Calculated properties

harmonic transition-state theory on RPBE//rev-vdW-DF2 predicts that the reaction Ta(N(CH3)2)2N* → Ta(N(CH3)2)2* + N* on N-terminated ε-TaN(10-11) (remark: the saddle has no imaginary mode on a rigid slab) has a log10 of the forward rate constant in s⁻¹ (200 °C) of -3.5, a log10 of the forward rate constant in s⁻¹ (300 °C) of -0.6, a log10 of the forward rate constant in s⁻¹ (400 °C) of 1.4 and a log10 of the backward rate constant in s⁻¹ (300 °C, per site at unit coverages) of 9.1.
rev-vdW-DF2 predicts that BH2N(CH3)2(ads) on Mo(111) has a zero-point energy change on adsorption of -0.05 eV, a net Bader charge on the adsorbate of -0.75 e, a work function change on adsorption (one adsorbate per 1.2 nm²) of -0.46 eV and a highest harmonic wavenumber of the adsorbate of 2982 cm-1.
scalar-relativistic r2SCAN predicts that an isolated pair of neutral Fe and Sr atoms (lowest electronic state found, spin-unrestricted) (remark: spin-contaminated, so the true ground state's may differ) has a net number of unpaired spins (0.6 Å apart) of 0.00, a net number of unpaired spins (0.7 Å apart) of 0.00, a net number of unpaired spins (2 Å apart) of 2 and a net number of unpaired spins (2.2 Å apart) of 2.
r2SCAN gives Ti on Hf's site at the I2 stacking fault on (0001) in Hf (P63/mmc) (remark: this method missed its lab check) a change in the fault energy per 1% of sites (estimated for a dilute random solution) of -0.6 mJ/m².
r2SCAN predicts that cubic tungsten (W) (Im-3m, cubic) (under uniaxial strain perpendicular to (100), in-plane lattice parameters fixed) has a distance between the W-W neighbours that the load stretches most (at 0% tensile strain) of 3.167 Å, a distance between the W-W neighbours that the load stretches most (at 1.2% tensile strain) of 3.205 Å, a distance between the W-W neighbours that the load stretches most (at 3% tensile strain) of 3.262 Å, a distance between the W-W neighbours that the load stretches most (at 6% tensile strain) of 3.357 Å, a distance between the W-W neighbours that the load stretches most (at 9% tensile strain) of 3.452 Å and a distance between the W-W neighbours that the load stretches most (at 12% tensile strain) of 3.547 Å.
ωB97X-D3(BJ) predicts that the gas-phase reaction Si(CH3)2(N(CH3)2)2 + Si(NH2)4 → Si(CH3)2(N(CH3)2)(NHSi(NH2)3) + HN(CH3)2 (second reactant: a molecular model of an amino group; surface modeled: silicon nitride) has an activation entropy at 298 K and 1 bar (from separated reactants, singlet path) of -204.0 J/(mol K) and a zero-point contribution to the activation enthalpy (from separated reactants, singlet path) of 6.5 kJ/mol.
r2SCAN-D4//ωB97X-D3(BJ) gives gaseous Mo(NMe2)⁻ (quintet, anion of: (dimethylamido)molybdenum) an electronic energy of the septet relative to the quintet of 0.03 eV.
a collision-limit estimate on ωB97M-V//PBE0-D3(BJ) predicts that the gas-phase reaction SnI2 → SnI + I (remark: not checked against measurements; spin-orbit coupling is treated only roughly) has a log10 of an upper bound on the high-pressure rate constant in s⁻¹ (200 °C) of -10.7, a log10 of an upper bound on the high-pressure rate constant in s⁻¹ (300 °C) of -6.1 and a log10 of an upper bound on the high-pressure rate constant in s⁻¹ (400 °C) of -2.9.
binary-encounter-Bethe (BEB) theory on Hartree-Fock orbitals with an ωB97M-V threshold predicts that gaseous SnH3(NiPr2) (name: (diisopropylamido)trihydridotin) (remark: not checked against measurements) has a total electron-impact ionization cross section at 8 eV of 0.0822 Å², a total electron-impact ionization cross section at 10 eV of 0.508 Å², a total electron-impact ionization cross section at 12 eV of 0.942 Å², a total electron-impact ionization cross section at 15 eV of 2.99 Å², a total electron-impact ionization cross section at 20 eV of 8.15 Å² and a total electron-impact ionization cross section at 30 eV of 15.7 Å².
harmonic transition-state theory on r2SCAN+rVV10//rev-vdW-DF2 predicts that the dissociation step *CH3C(C)CC(CH3)CO → *CH3C(C)CCCH3 + *CO on the (10-11) facet of Ru (remark: the same calculation in rev-vdW-DF2 missed its lab check on barriers) has a log10 of the forward rate constant in s⁻¹ (200 °C) of 2.2, a log10 of the forward rate constant in s⁻¹ (300 °C) of 4.3, a log10 of the forward rate constant in s⁻¹ (400 °C) of 5.8 and a log10 of the backward rate constant in s⁻¹ (300 °C, per site at unit coverages) of -0.5.
r2SCAN gives polar orthorhombic (Pca21) ZrO2 with Si on 6.25% of the cation sites (clamped to the polar phase's (111) plane at -1% biaxial strain, in its own lowest orientation, one quasi-random Zr30Si2O64 cell) (remark: not checked against measurements) an energy relative to the polar Pca21 film of -0.1 meV per formula unit.
rev-vdW-DF2 predicts that SiH(NMe2)3 adsorbed on bare Co(0001) (adsorbed as the whole molecule, 1.19 per square nanometre) (remark: the same calculation in r2SCAN+rVV10 missed its lab check; at best metastable, as a reacted form is lower in r2SCAN+rVV10) has an adsorption energy (negative if bound) of -1.17 eV.
r2SCAN gives an O atom (bonded to 1 In and 2 Ga; 3.67 Å from the defect) at interstitial H (charge -1; as a hydroxyl; nearest metals Ga at 2.4 Å, Zn at 2.6 Å, In at 2.8 Å, In at 2.9 Å and Ga at 3.2 Å) in amorphous phase of In-Ga-Zn-O with 1:4:1 cation stoichiometry (remark: not checked against measurements; a learned potential made the glass; metals trap two of the electrons, and in HSE06 such forms are almost never as stable as charge +1; without the cell's charged background, about 0.2 eV higher per unit of positive charge; with the core hole its sign may differ) an initial-state O 1s binding-energy shift (relative to its element's mean in the defect-free film) of 0.04 eV and an initial-state O 1s binding-energy shift (relative to the same atom without the defect) of -0.21 eV.
ωB97M-V//ωB97X-D3(BJ) predicts that the gas-phase reaction MoCl4 + CH3OH → Mo(CH3O)Cl3 + HCl has a Eckart tunneling factor at the highest transition state (100 °C) of 1, a Eckart tunneling factor at the highest transition state (200 °C) of 1, a Eckart tunneling factor at the highest transition state (300 °C) of 1 and a Eckart tunneling factor at the highest transition state (400 °C) of 1.
rev-vdW-DF2 gives the reaction cyclo[C(CH2CH3)(SiI3)CHCHCHCH]* → (EtCp)* + SiI3* on Si-terminated CoSi2(111) a C-Si distance in the transition state (breaking bond) of 2.74 Å, a magnitude of the transition state's imaginary frequency (rigid slab) of 80 cm-1, a net Bader charge on the adsorbate in the transition state of -0.89 e and a zero-point correction to the forward barrier of -0.08 eV.
PBE0-D3(BJ)/SMD//B3LYP-D4 gives Si(OH)2(CH3)(OSiH3) + NH2OH → Si(OH)2(CH3)(ONH2) + SiH3(OH) (in water) (pure water as a continuum only, non-dissociated solutes at 1 mol/L) (remark: checked against only a few measurements) a Gibbs energy of reaction at 25 °C of 20.0 kJ/mol.